First-principles data

Within transition-state theory on r2SCAN+rVV10, a lone Mg ad-atom on Al(110) (remark: this method missed its lab check on barriers) is found to have a single-path hopping rate in the most favourable direction at 25 °C of 7e+06 s⁻¹, a single-path hopping rate in the most favourable direction at 100 °C of 1e+08 s⁻¹, a single-path hopping rate in the most favourable direction at 250 °C of 2e+09 s⁻¹ and a single-path hopping rate in the most favourable direction at 400 °C of 1.1e+10 s⁻¹.
a lone Sn ad-atom on Ni(100) was studied in transition-state theory on r2SCAN+rVV10 with RPBE's prefactor (remark: this method missed its lab check on barriers), where its single-path hopping rate in the most favourable direction at 25 °C equals 2600 s⁻¹, its single-path hopping rate in the most favourable direction at 100 °C equals 160000 s⁻¹, its single-path hopping rate in the most favourable direction at 250 °C equals 1.8e+07 s⁻¹ and its single-path hopping rate in the most favourable direction at 400 °C equals 2.4e+08 s⁻¹.
Within transition-state theory on PBEsol with r2SCAN+rVV10's prefactor, a lone Ge ad-atom on Ta(110) (remark: the same calculation in r2SCAN+rVV10 missed its lab check on barriers) is found to have a single-path hopping rate in the most favourable direction at 25 °C of 250 s⁻¹, a single-path hopping rate in the most favourable direction at 100 °C of 29000 s⁻¹, a single-path hopping rate in the most favourable direction at 250 °C of 6.3e+06 s⁻¹ and a single-path hopping rate in the most favourable direction at 400 °C of 1.3e+08 s⁻¹.
Within transition-state theory on r2SCAN+rVV10, Ta/Mo(110) (single adatom, 3% biaxial compression) (remark: not checked against measurements) is found to have a single-path hopping rate in the most favourable direction at 25 °C of 3900 s⁻¹, a single-path hopping rate in the most favourable direction at 100 °C of 200000 s⁻¹, a single-path hopping rate in the most favourable direction at 250 °C of 1.9e+07 s⁻¹ and a single-path hopping rate in the most favourable direction at 400 °C of 2.3e+08 s⁻¹.
a lone Cu ad-atom on Zn(0001) was studied in transition-state theory on RPBE with r2SCAN+rVV10's prefactor (remark: the same calculation in r2SCAN+rVV10 missed its lab check on barriers; only a scale, as the barrier is under 3 kT), where its single-path hopping rate in the most favourable direction at 25 °C equals 2.2e+11 s⁻¹, its single-path hopping rate in the most favourable direction at 100 °C equals 3.5e+11 s⁻¹, its single-path hopping rate in the most favourable direction at 250 °C equals 6e+11 s⁻¹ and its single-path hopping rate in the most favourable direction at 400 °C equals 8e+11 s⁻¹.
a single Si adatom on monolayer MoTe2 was studied in transition-state theory on r2SCAN+rVV10 (remark: this method missed its lab check on barriers; functionals disagree on its spin; only a scale, as the barrier is under 3 kT), where its single-path hopping rate in the most favourable direction at 250 °C equals 4.6e+10 s⁻¹ and its single-path hopping rate in the most favourable direction at 400 °C equals 8.2e+10 s⁻¹.
Within transition-state theory on rev-vdW-DF2 with r2SCAN+rVV10's prefactor, an isolated Pb adatom on the bare GaN(10-10) surface (remark: the same calculation in r2SCAN+rVV10 missed its lab check on barriers; assumes that the spin changes freely along the path; the prefactor is assumed, and may be tenfold off) is found to have a single-path hopping rate in the most favourable direction at 25 °C of 3.8e+06 s⁻¹, a single-path hopping rate in the most favourable direction at 100 °C of 5.3e+07 s⁻¹, a single-path hopping rate in the most favourable direction at 250 °C of 1.1e+09 s⁻¹ and a single-path hopping rate in the most favourable direction at 400 °C of 5.9e+09 s⁻¹.
Within transition-state theory on HSE06//r2SCAN+rVV10 with r2SCAN+rVV10's prefactor, the Na adatom on single-layer 1T-ZrS2 (remark: the same calculation in r2SCAN+rVV10 missed its lab check on barriers; the program warned about an electronic state; may depend on the cell and k-mesh; only a scale, as the barrier is under 3 kT) is found to have a single-path hopping rate in the most favourable direction at 250 °C of 1.5e+11 s⁻¹ and a single-path hopping rate in the most favourable direction at 400 °C of 2.9e+11 s⁻¹.
Within transition-state theory on PBEsol, a single Au adatom on 1.5% biaxially tensile-strained Pt(111) (remark: not checked against measurements) is found to have a single-path hopping rate in the most favourable direction at 25 °C of 1.6e+08 s⁻¹, a single-path hopping rate in the most favourable direction at 100 °C of 1e+09 s⁻¹, a single-path hopping rate in the most favourable direction at 250 °C of 8.4e+09 s⁻¹ and a single-path hopping rate in the most favourable direction at 400 °C of 2.7e+10 s⁻¹.
Within transition-state theory on PBEsol, a single Mn adatom on Rh(110) (remark: the same calculation in r2SCAN+rVV10 missed its lab check on barriers) is found to have a single-path hopping rate in the most favourable direction at 25 °C of 1.2e+06 s⁻¹, a single-path hopping rate in the most favourable direction at 100 °C of 2.3e+07 s⁻¹, a single-path hopping rate in the most favourable direction at 250 °C of 6.2e+08 s⁻¹ and a single-path hopping rate in the most favourable direction at 400 °C of 3.9e+09 s⁻¹.
a single Mn adatom on Ir(111) under 1.5% of biaxial compression was studied in transition-state theory on RPBE with r2SCAN+rVV10's prefactor (remark: not checked against measurements; only a scale, as the barrier is under 3 kT), where its single-path hopping rate in the most favourable direction at 400 °C equals 1.5e+11 s⁻¹.
Within transition-state theory on PBEsol, a lone P ad-atom on W(211) (remark: the same calculation in r2SCAN+rVV10 missed its lab check on barriers) is found to have a single-path hopping rate in the most favourable direction at 25 °C of 370 s⁻¹, a single-path hopping rate in the most favourable direction at 100 °C of 42000 s⁻¹, a single-path hopping rate in the most favourable direction at 250 °C of 9.3e+06 s⁻¹ and a single-path hopping rate in the most favourable direction at 400 °C of 1.9e+08 s⁻¹.
Within transition-state theory on RPBE, single Y adatom, θ-TaN(0001) with full NH coverage in place of the next N (remark: the same calculation in r2SCAN+rVV10 missed its lab check on barriers; it has partly or wholly broken a bond of the surface; an idealized termination; the prefactor is assumed, and may be tenfold off) is found to have a single-path hopping rate in the most favourable direction at 25 °C of 6.8e-16 s⁻¹, a single-path hopping rate in the most favourable direction at 100 °C of 3.6e-10 s⁻¹, a single-path hopping rate in the most favourable direction at 250 °C of 0.0013 s⁻¹ and a single-path hopping rate in the most favourable direction at 400 °C of 5.8 s⁻¹.
a single Ti adatom on Ti(0001) under 3% of biaxial tension was studied in transition-state theory on RPBE with PBEsol's prefactor (remark: not checked against measurements; only a scale, as the barrier is under 3 kT), where its single-path hopping rate in the most favourable direction at 25 °C equals 2.1e+11 s⁻¹, its single-path hopping rate in the most favourable direction at 100 °C equals 3e+11 s⁻¹, its single-path hopping rate in the most favourable direction at 250 °C equals 4.6e+11 s⁻¹ and its single-path hopping rate in the most favourable direction at 400 °C equals 5.9e+11 s⁻¹.
a lone Na ad-atom on Ru(0001) was studied in transition-state theory on PBEsol with r2SCAN+rVV10's prefactor (remark: the same calculation in r2SCAN+rVV10 missed its lab check on barriers; only a scale, as the barrier is under 3 kT), where its single-path hopping rate in the most favourable direction at 25 °C equals 5.6e+11 s⁻¹, its single-path hopping rate in the most favourable direction at 100 °C equals 6.1e+11 s⁻¹, its single-path hopping rate in the most favourable direction at 250 °C equals 6.7e+11 s⁻¹ and its single-path hopping rate in the most favourable direction at 400 °C equals 7.1e+11 s⁻¹.
a single F adatom on a MoSe2 monolayer was studied in transition-state theory on PBEsol with r2SCAN+rVV10's prefactor (remark: the same calculation in r2SCAN+rVV10 missed its lab check on barriers), where its single-path hopping rate in the most favourable direction at 25 °C equals 4.3e+09 s⁻¹, its single-path hopping rate in the most favourable direction at 100 °C equals 1.9e+10 s⁻¹, its single-path hopping rate in the most favourable direction at 250 °C equals 1.1e+11 s⁻¹ and its single-path hopping rate in the most favourable direction at 400 °C equals 2.8e+11 s⁻¹.
Within transition-state theory on PBEsol with r2SCAN+rVV10's prefactor, a single Ag adatom on 1.5% biaxially tensile-strained Cu(111) (remark: not checked against measurements; only a scale, as the barrier is under 3 kT) is found to have a single-path hopping rate in the most favourable direction at 25 °C of 1.9e+11 s⁻¹, a single-path hopping rate in the most favourable direction at 100 °C of 2.8e+11 s⁻¹, a single-path hopping rate in the most favourable direction at 250 °C of 4.3e+11 s⁻¹ and a single-path hopping rate in the most favourable direction at 400 °C of 5.4e+11 s⁻¹.
a single Ti adatom on Ag(111) under 1.5% of biaxial tension was studied in transition-state theory on PBEsol with r2SCAN+rVV10's prefactor (remark: not checked against measurements; only a scale, as the barrier is under 3 kT), where its single-path hopping rate in the most favourable direction at 25 °C equals 6e+11 s⁻¹, its single-path hopping rate in the most favourable direction at 100 °C equals 7.4e+11 s⁻¹, its single-path hopping rate in the most favourable direction at 250 °C equals 9.5e+11 s⁻¹ and its single-path hopping rate in the most favourable direction at 400 °C equals 1.1e+12 s⁻¹.
Within transition-state theory on rev-vdW-DF2 with r2SCAN+rVV10's prefactor, an individual manganese atom on otherwise adsorbate-free NiSi(010) (Pnma indexing, smallest lattice constant b) (remark: the same calculation in r2SCAN+rVV10 missed its lab check on barriers; the thin slab distorts; the surface is metastable, as it has a lower form) is found to have a single-path hopping rate in the most favourable direction at 25 °C of 0.0016 s⁻¹, a single-path hopping rate in the most favourable direction at 100 °C of 2.0 s⁻¹, a single-path hopping rate in the most favourable direction at 250 °C of 6700 s⁻¹ and a single-path hopping rate in the most favourable direction at 400 °C of 610000 s⁻¹.
Within transition-state theory on r2SCAN+rVV10 with rev-vdW-DF2's prefactor, a single Sn adatom on a clean TiN(111) slab terminated by Ti (remark: this method missed its lab check on barriers; the program warned about an electronic state; the slab's magnetism may be an artefact; only a scale, as the barrier is under 3 kT) is found to have a single-path hopping rate in the most favourable direction at 250 °C of 1e+11 s⁻¹ and a single-path hopping rate in the most favourable direction at 400 °C of 1.9e+11 s⁻¹.
Within transition-state theory on PBEsol, a lone Na ad-atom on Pd(100) (remark: the same calculation in r2SCAN+rVV10 missed its lab check on barriers; only a scale, as the barrier is under 3 kT) is found to have a single-path hopping rate in the most favourable direction at 400 °C of 1.8e+11 s⁻¹.
a single Bi adatom on a WS2 monolayer was studied in transition-state theory on r2SCAN+rVV10 (remark: this method missed its lab check on barriers; the prefactor is assumed, and may be tenfold off; only a scale, as the barrier is under 3 kT), where its single-path hopping rate in the most favourable direction at 25 °C equals 3.5e+12 s⁻¹, its single-path hopping rate in the most favourable direction at 100 °C equals 4.9e+12 s⁻¹, its single-path hopping rate in the most favourable direction at 250 °C equals 7.8e+12 s⁻¹ and its single-path hopping rate in the most favourable direction at 400 °C equals 1.1e+13 s⁻¹.
an isolated Ag adatom on the bare MgO(100) surface was studied in transition-state theory on PBEsol with r2SCAN+rVV10's prefactor (remark: the same calculation in r2SCAN+rVV10 missed its lab check on barriers), where its single-path hopping rate in the most favourable direction at 25 °C equals 1.9e+09 s⁻¹, its single-path hopping rate in the most favourable direction at 100 °C equals 6e+09 s⁻¹ and its single-path hopping rate in the most favourable direction at 250 °C equals 2.3e+10 s⁻¹.
Within transition-state theory on RPBE with r2SCAN+rVV10's prefactor, a single Rh adatom on Mg(0001) (remark: the same calculation in r2SCAN+rVV10 missed its lab check on barriers) is found to have a single-path hopping rate in the most favourable direction at 25 °C of 1.1e+09 s⁻¹, a single-path hopping rate in the most favourable direction at 100 °C of 5.4e+09 s⁻¹, a single-path hopping rate in the most favourable direction at 250 °C of 3.2e+10 s⁻¹ and a single-path hopping rate in the most favourable direction at 400 °C of 8.5e+10 s⁻¹.
one Fe atom adsorbed on bare β-Mo2N-type tetragonal W2N(001) was studied in transition-state theory on RPBE with rev-vdW-DF2's prefactor (remark: the same calculation in r2SCAN+rVV10 missed its lab check on barriers; the adatom is only metastable, as it can enter the surface; the adatom is metastable, as it's lower once it enters or rearranges the surface; the surface is metastable, as it has a lower form), where its single-path hopping rate in the most favourable direction at 25 °C equals 0.0014 s⁻¹, its single-path hopping rate in the most favourable direction at 100 °C equals 1.8 s⁻¹, its single-path hopping rate in the most favourable direction at 250 °C equals 6200 s⁻¹ and its single-path hopping rate in the most favourable direction at 400 °C equals 570000 s⁻¹.
Rh₁/h-BN monolayer (single adatom) was studied in transition-state theory on PBEsol with r2SCAN+rVV10's prefactor (remark: the same calculation in r2SCAN+rVV10 missed its lab check on barriers; only a scale, as the barrier is under 3 kT), where its single-path hopping rate in the most favourable direction at 100 °C equals 1e+11 s⁻¹, its single-path hopping rate in the most favourable direction at 250 °C equals 2.1e+11 s⁻¹ and its single-path hopping rate in the most favourable direction at 400 °C equals 3.1e+11 s⁻¹.
a single V adatom on monolayer 1T-SnS2 was studied in transition-state theory on PBEsol (remark: the same calculation in r2SCAN+rVV10 missed its lab check on barriers; the prefactor is assumed, and may be tenfold off), where its single-path hopping rate in the most favourable direction at 25 °C equals 8.2e-14 s⁻¹, its single-path hopping rate in the most favourable direction at 100 °C equals 1.6e-08 s⁻¹, its single-path hopping rate in the most favourable direction at 250 °C equals 0.019 s⁻¹ and its single-path hopping rate in the most favourable direction at 400 °C equals 48 s⁻¹.
a lone S ad-atom on Zr(0001) was studied in transition-state theory on PBEsol (remark: the same calculation in r2SCAN+rVV10 missed its lab check on barriers; the prefactor is assumed, and may be tenfold off; only a scale, as the barrier is under 3 kT), where its single-path hopping rate in the most favourable direction at 250 °C equals 7.3e+11 s⁻¹ and its single-path hopping rate in the most favourable direction at 400 °C equals 1.7e+12 s⁻¹.
Within transition-state theory on rev-vdW-DF2 with r2SCAN+rVV10's prefactor, the Sn adatom on single-layer 1T-PtSe2 (remark: the same calculation in r2SCAN+rVV10 missed its lab check on barriers; only a scale, as the barrier is under 3 kT) is found to have a single-path hopping rate in the most favourable direction at 400 °C of 1.2e+11 s⁻¹.
Within transition-state theory on RPBE, isolated Ru_ad on Co(0001) with a 1/4 ML I adlayer (remark: not checked against measurements; the search for paths was incomplete; the added element's arrangement is assumed) is found to have a single-path hopping rate in the most favourable direction at 25 °C of 1.1e+06 s⁻¹, a single-path hopping rate in the most favourable direction at 100 °C of 2.2e+07 s⁻¹, a single-path hopping rate in the most favourable direction at 250 °C of 6.6e+08 s⁻¹ and a single-path hopping rate in the most favourable direction at 400 °C of 4.4e+09 s⁻¹.
Within transition-state theory on r2SCAN+rVV10, a single In adatom on monolayer 1T-HfS2 (remark: this method missed its lab check on barriers; may depend on the cell and k-mesh; only a scale, as the barrier is under 3 kT) is found to have a single-path hopping rate in the most favourable direction at 250 °C of 1.1e+11 s⁻¹ and a single-path hopping rate in the most favourable direction at 400 °C of 1.8e+11 s⁻¹.